Computed values

rhombohedral Pd4Pu3 in No. 148 was studied in r2SCAN, where its density equals 12.8 g cm⁻³.
CrPd3Au4 in Immm was studied in r2SCAN, where its bulk modulus B equals 160 GPa.
monoclinic C18H12CoN2S2 in No. 14 was studied in r2SCAN+rVV10 shifted to the HSE06 gap, where its computed absorption onset energy minus bandgap equals 0.16 eV, its absorption threshold for vertical transitions at α = 10 μm⁻¹ equals 2.47 eV, its coefficient of direct absorption for 589 nm light equals 0.61 per μm and its ideal solar cell efficiency for a 0.5 μm thick absorber with direct absorption only equals 18.8 %.
Within HSE06, C10H23NO4 in P-1 is found to have a computed smallest valence-to-conduction band separation at the same k-point of 5.20 eV and a computed fundamental gap including spin–orbit effects of 5.20 eV.
Within r2SCAN, Y2TaIr4Ga3 in P-4m2 is found to have a mean atomic volume of 18.4 Å3/atom.
monoclinic KNbPSe5 in No. 12 was studied in r2SCAN+rVV10, where its computed smallest valence-to-conduction band separation at the same k-point equals 0.67 eV.
Within r2SCAN+rVV10, monoclinic C12H8CuN6O7 in No. 15 is found to have a B/G of 2.56, a longitudinal sound velocity of 4.02 km s⁻¹, a shear-wave speed c_s of 2.04 km s⁻¹, an average sound velocity of 2.28 km s⁻¹, a Debye temperature θ_D of 313 K and a κ_ph,min of 0.95 W m⁻¹ K⁻¹.
Within r2SCAN, orthorhombic Cu2Gd2Tl in No. 65 is found to have a magnetic moment of 3.03 μ_B/atom.
Within HSE06, orthorhombic K2RhS2 in No. 71 is found to have a computed band gap of 1.36 eV.
triclinic C13H8ClF2NO in No. 2 was studied in r2SCAN+SOC, where its r2SCAN band gap with spin-orbit coupling equals 3.04 eV.
Within r2SCAN+rVV10, Ca7SeBr12 in R-3 is found to have an electron effective mass for density of states calculations of 2.0 m₀, an effective conduction band density of states (300 K) of 7.2e+19 cm^-3, an E_CB2 − E_CB1 of 0.27 eV, an effective hole mass of 3.3 m₀, a density of states effective mass of holes of 4.9 m₀ and a 300 K effective density of valence-band states N_V of 2.8e+20 cm^-3.
Within r2SCAN, CsCuBeS2 in Cmme is found to have an average electron effective mass of 0.56 m₀.
Within r2SCAN+rVV10, orthorhombic AgNaSe3U in No. 63 is found to have a hole effective mass along a of 1.9 m₀, a m_h* along c of 2.0 m₀ and a hole effective mass along [010] of 4.4 m₀.
Within r2SCAN, monoclinic Ag5Mg6Pd in No. 10 is found to have a real part ε_1 of the complex permittivity for 633 nm light of -11 and a dielectric loss factor ε″ at 633 nm wavelength of 11.
monoclinic CePm2Rb3S6 in No. 12 was studied in r2SCAN+rVV10, where its Ce local moment (Pm 4f moments not included) equals 0.99 Bohr magnetons.
Within r2SCAN, Na2AgCaF6 in P1 is found to have a 300 K effective density of valence-band states N_V of 1.1e+21 cm^-3, a splitting between the top valence band and the next same-spin band of 0.99 eV and an energy separation between the spin-up and spin-down valence-band maxima of 0.29 eV.